| Crystal | Symmetry | Case | Method | Remark | top zone-centre optical mode [cm^-1] |
|---|---|---|---|---|---|
| trigonal W3S5Se | P3m1, #156 | - | GFN1-xTB (tight binding) | doubtful: it relaxed to a cell whose proportions differ from the given one's by over 8%; without LO-TO splitting | 445 |
| rhombohedral ZrBiLaPbO6 | R3, #146 | - | SevenNet-0 (machine-learned potential) | without LO-TO splitting | 580 |
| Au5Zn4Pb | P4/mmm | - | GGA-PBEsol | without LO-TO splitting | 162 |
| rhombohedral PbZrMg2O6 | R3, #146 | - | GGA-PBEsol | without LO-TO splitting | 654 |
| monoclinic Sn2ZnCdRb4 | C2/m, #12 | - | MACE-MPA-0 (machine-learned potential) | without LO-TO splitting | 184 |
| monoclinic C12H12O4 | C2/m, #12 | pressure: 1.5 GPa | rVV10 | without LO-TO splitting | 3119 |
| Mg2ZnS2Se | I4mm | - | GGA-PBEsol | without LO-TO splitting | 305 |
| RbZrBr3 | P63/mmc | - | DFT-LDA | without LO-TO splitting | 229 |
| monoclinic Ni2Sr2As2N | C2/m, #12 | - | GGA-PBEsol | without LO-TO splitting | 763 |
| monoclinic Cd2Be2Se3Te | C2, #5 | - | GGA-PBEsol | without LO-TO splitting | 493 |
| monoclinic WPbBa2O6 | C2/m, #12 | - | optB88-vdW | without LO-TO splitting | 766 |
| Ge5S3Te2 | Immm | - | DFT-LDA | without LO-TO splitting | 227 |
| tetragonal AlIn2YN4 | P4/mmm, #123 | - | SevenNet-l3i5 (machine-learned potential) | without LO-TO splitting | 517 |
| CuAg2Sn4 | C2/m | - | PET-OMat-S (machine-learned potential) | without LO-TO splitting | 163 |
| CaMgCu2Al2 | P-3m1 | - | SevenNet-0 (machine-learned potential) | without LO-TO splitting | 309 |
| tetragonal GaPt2Pu2 | P4/mbm, #127 | - | GGA-PBEsol | not the ground state; without LO-TO splitting | 152 |